r2SCAN with spin–orbit coupling + Boltzmann transport with a constant mean free path run on spinel CuRh2S4, r2SCAN structure (remark: not checked against measurements) finished: three-axis average of the transverse orbital MR at a field-mean free path product of 100 T nm = 2.2 %, three-axis average of the transverse orbital MR at a field-mean free path product of 1000 T nm = 70 %, ordinary (orbital) longitudinal magnetoresistance averaged over three axes at a field–mean-free-path product of 100 T nm = 0.81 %, ordinary (orbital) longitudinal magnetoresistance averaged over three axes at a field–mean-free-path product of 1000 T nm = 18 %